DFT results

When the recoil ejection of Si from the surface of adsorbate-free Si0.5Ge0.5(100) with p(2×2) dimer buckling (kick 50° from the outward normal at a random open azimuth to the Si atom, which has 3 Si-Ge bonds to the surface and lies 0.88 Å below the highest atom, 1.22 nm² cell at 0 K, one trajectory after a recoil of 7.029 eV) is calculated with r²SCAN molecular dynamics, the magnetic moment within the Si's atomic spheres (at 12.16 fs) is 0.00 μB, the magnetic moment within the Si's atomic spheres (at 22.95 fs) is 0.10 μB, the magnetic moment within the Si's atomic spheres (at 34.53 fs) is 0.12 μB, the magnetic moment within the Si's atomic spheres (at 47.98 fs) is 0.26 μB, the magnetic moment within the Si's atomic spheres (at 64.67 fs) is 0.47 μB and the magnetic moment within the Si's atomic spheres (at 87.41 fs) is 0.53 μB.
We ran r²SCAN molecular dynamics on the recoil ejection of Si from the surface of H-terminated Si(111) (one H per surface Si atom) (kick along the outward normal to the Si atom, which has 4 Si-Si bonds to the surface and lies 2.26 Å below the highest atom, 1.15 nm² cell at 0 K, one trajectory after a recoil of 13.28 eV) and found that its magnetic moment within the Si's atomic spheres (at 49.03 fs) is 0.01 μB, its magnetic moment within the Si's atomic spheres (at 60.52 fs) is 0.43 μB, its magnetic moment within the Si's atomic spheres (at 75.92 fs) is 0.51 μB, its magnetic moment within the Si's atomic spheres (at 93.03 fs) is 0.51 μB and its magnetic moment within the Si's atomic spheres (at 115.03 fs) is 0.56 μB.